Task: estimate the r2SCAN meta-GGA result for tetragonal Ti$_3$Fe$_2$In (space group No. 123).
Answer: shear modulus 55.5 GPa, E 143 GPa, ν 0.29, ρ$_{calc}$ 6.62 g/cc, K 113 GPa and A^U 0.51

Q: What does r2SCAN meta-GGA give for orthorhombic Hf$_3$Mn$_2$Ga$_6$ (space group No. 59) (remark: metallic, and in good metals electrons carry most of the heat)?
A: The ratio of bulk modulus to shear modulus is 1.50, the speed of longitudinal sound waves is 4.64 km s⁻¹, the v$_t$ is 2.76 km s⁻¹, the average sound velocity is 3.05 km s⁻¹, the θ$_{Debye}$ is 357 K and the κ$_{ph}$,min is 0.87 W m-1 K-1.

Task: estimate the r2SCAN meta-GGA result for Cu5Ge2Se7 (space group C2).
Answer: C$_{44}$ 38.9 GPa, C$_{55}$ 24.8 GPa, C$_{66}$ 39.8 GPa, C$_{15}$ -10.4 GPa, C$_{25}$ 0.4 GPa and C$_{35}$ 8.6 GPa

Q: What does r2SCAN meta-GGA give for tetragonal Pd$_2$PtAg$_9$ (space group No. 123)?
A: The orbital-resolved DOS at E$_F$ for Pd 4d (eV⁻¹ per Pd atom) is 0.18, the orbital-resolved DOS at E$_F$ for Pt 5d (eV⁻¹ per Pt atom) is 0.23 and the orbital-resolved DOS at E$_F$ for Ag 4d (eV⁻¹ per Ag atom) is 0.058.

Task: estimate the r2SCAN+rVV10 result for rhombohedral Cu$_2$TeBr$_6$ (space group No. 148).
Answer: shear modulus 9.2 GPa, E 23.9 GPa, ν 0.30, ρ$_{calc}$ 4.89 g/cc, K 18.5 GPa and A^U 1.1

Task: estimate the r2SCAN+rVV10 shifted to the HSE06 gap result for triclinic C$_3$H$_{10}$CuO$_8$ (space group No. 2).
Answer: index of refraction at 589 nm for light polarized 42° from the c-axis 1.46, index of refraction at 589 nm along a principal axis tilted 47° from a 1.59 and 589 nm refractive index along an indicatrix axis inclined at 32° to b 1.62

Task: estimate the r2SCAN meta-GGA result for tetragonal RhAg$_3$Zn$_4$ (space group No. 123).
Answer: avg. Bader charge (Rh) -0.58 e, avg. Bader charge (Ag) -0.27 e and avg. Bader charge (Zn) 0.35 e

Task: estimate the r2SCAN meta-GGA result for orthorhombic CeNiGe$_2$ (space group No. 63).
Answer: (ρλ)_max (worst transport axis) 20.7 ×10⁻¹⁶ Ω m²